First-principles data

We ran r2SCAN-D4//PBE0-D3(BJ) on the gas-phase reaction SnF4 + H2S → SnF3(SH) + HF (remark: not checked against measurements; the barrier from the reactants' complex may be much higher) and found that its single-step enthalpy barrier at 298 K from separated reactants is -11.2 kJ/mol.
When the reaction cyclo[CCHCHCHCH]* → CHCHCHCHC* on Si-terminated ZrSi2(021) (axes c < a < b) is calculated with harmonic transition-state theory on RPBE//rev-vdW-DF2, the log10(k_f/s⁻¹) at 200 °C is 3.3, the log10(k_f/s⁻¹) at 300 °C is 5.2, the log10(k_f/s⁻¹) at 400 °C is 6.5 and the log₁₀ of the backward rate constant k_b (s⁻¹) at 300 °C is 6.1.
We ran r2SCAN with HSE06 band edges on B_{i} in Al7ScN8 (Cm, #8) (alloy with an ordered atomic arrangement) (remark: a lower state may be missing; the host's gap may be too narrow) and found that its E(+/2+) - E_VBM is 3.09 eV, its E_CBM - E(+/2+) is 2.25 eV, its E(−/+) - E_VBM is 4.41 eV, its E_CBM - E(−/+) is 0.93 eV, its E(2−/−) - E_VBM is 4.64 eV and its E_CBM - E(2−/−) is 0.70 eV.
We ran PBEsol (partly with r2SCAN force constants) + T-matrix and Boltzmann transport on Zn_{Ge} in zinc-blende GeSi (modeled as ordered, q = -2 defects at 1E20/cm³, no phonon scattering by electrons or holes) (remark: the same calculation in r2SCAN missed its lab check on dopants that give free carriers; the real, disordered material conducts heat much less well) and found that its κ_L reduction at room temperature is 31 % and its increase in thermal resistivity at room temperature is 4.1 m K/kW.
When AlF adsorbed on Al-terminated γ-TiAl(110) (lateral cell area: 1.37 nm²) is calculated with r2SCAN+rVV10//rev-vdW-DF2 (remark: not checked against measurements; lies above a mixture of thinner and denser layers in rev-vdW-DF2; the slab's lower magnetic state isn't used), the ΔE_ads per adsorbate (mean, 6.6 nm^-2, negative = exothermic) is -2.58 eV.
We ran DFT-PBEsol on the Sn-decorated bcc Mo Σ3(110) twist GB (A = 0.84 nm² per solute) (remark: only its sign in r2SCAN was checked against measurements) and found that its Rice-Wang change in work of separation per solute atom, solute at its most stable site on either fracture surface (negative if embrittling) is -2.21 eV.
We ran DFT (LDA) on polar orthorhombic (Pca21) HfO2 with Ce on 3.12% of the cation sites (stress-free, one quasi-random Hf31CeO64 cell, uniform polarization reversal with the polar and spacer layers swapping roles) (remark: not checked against measurements) and found that its total energy change on polarization reversal with the dopant configuration frozen is -0.1 meV per formula unit and its spontaneous polarization P_s (half the switched charge along c) is 55.5 μC cm⁻².
We ran LAK on r2SCAN geometries on an O atom (bonded to 1 In and 2 Ga; 3.03 Å from the defect) at interstitial H (charge +1; as a hydroxyl; nearest metals Ga at 2.4 Å, In at 2.4 Å, Zn at 2.5 Å, Ga at 2.6 Å and Ga at 2.9 Å) in amorphous InGaZnO_x (In/Ga/Zn molar ratio 2/3/1) (remark: such values missed their lab check; a learned potential made the glass) and found that its ¹⁷O quadrupole coupling constant (C_Q) is 5.55 MHz.